[r²SCAN+rVV10, for the best-conducting or the mean polarisation] HgTaS2 (Pmc21, no. 26): energy of the lowest plasmon for the best-conducting or the mean polarisation = 2.07 eV
[r²SCAN+rVV10] Cs4PtAu3 (C2/m, no. 12): magnetic moment = 0.0 μB per atom
[Boltzmann equation in PET-MAD, on a structure that the potential relaxed and DFT didn't] LiPbGaF6 (P-31c, no. 163), temperature: 300: mean lattice thermal conductivity at 300 K by the Boltzmann equation in a learned potential = 1.54 W/(m K), lattice thermal conductivity in its best direction at 300 K by the Boltzmann equation in a learned potential = 1.71 W/(m K), lattice thermal conductivity in its worst direction at 300 K by the Boltzmann equation in a learned potential = 1.46 W/(m K), ratio of the best direction's lattice thermal conductivity to the worst's at 300 K by the Boltzmann equation in a learned potential = 1.17, mean lattice thermal conductivity with one isotope of each element at 300 K by the Boltzmann equation in a learned potential = 1.55 W/(m K), mean width of the phonons, as a share of their frequency, at 300 K by the Boltzmann equation in a learned potential = 7.3 %
[r²SCAN+rVV10] Sc2Ir6C (Fm-3m, no. 225): volume = 14 Å³ per atom
[r2SCAN] ZrNi3 (P63/mmc): root-mean-square Fermi velocity = 4.19 10⁵ m/s
[r2SCAN] NBT (Pmc21, no. 26): volume = 12 Å³ per atom
[HSE06] Ag2SeO4 (Fddd): magnetic moment = 0.0 μB per atom
[r2SCAN] Nb3B2 (P4/mbm, no. 127): formation energy = -0.7 eV per atom